DFT results

At the MACE-MPA-0+D3(BJ) (machine-learned potential) level, NbTaY<sub>2</sub>O<sub>8</sub> (space group P2, #3) shows an incompressibility of 149 GPa.

According to PET-MAD-S 1.6 (machine-learned potential), In2AsBi (space group P-4m2) has an incompressibility of 54 GPa.

According to SevenNet-l3i5 (machine-learned potential), WHfO<sub>4</sub> (space group Pc, #7) has an incompressibility of 213 GPa.

At the PET-MAD-S 1.6 (machine-learned potential) level, Cu (space group Fm-3m, #225) shows an incompressibility of 132 GPa. As measured, it has a bulk modulus of 140 GPa (293 K, soft).